Calculated properties

KTaO3 (space group R-3); GLLB-SC (remark: doubtful); mean electron effective mass: 7.05 m_e; vs lab value: KTaO3 (phase not stated): electron mass = 0.8 m_e (n-type, slightly oxygen-deficient, from transport, transport measurements)
Li3P (space group Fm-3m); PBEsol (remark: doubtful); mean distance to the nearest neighbour: 2.570 Å; mean distance from the P site to its 8 nearest neighbours: 2.570 Å